Calculated properties

According to HSE06, an O vacancy with added F near the interface of amorphous Al2O3 on amorphous SiO2 (0.5 Å into the amorphous Al2O3 from interface 2) (remark: one site in one model; includes a wider rearrangement of the stack; a lower structure may be missing; not checked against measurements) has a binding energy versus interstitial F 5.1 Å into amorphous Al$_2$O$_3$, positive if bound, p-type limit with E$_F$ at the a-Al$_2$O$_3$ VBM of 1.96 eV and a F dissociation energy to interstitial F 5.1 Å into a-Al$_2$O$_3$, E$_F$ at mid-gap of a-Al$_2$O$_3$ of 1.96 eV.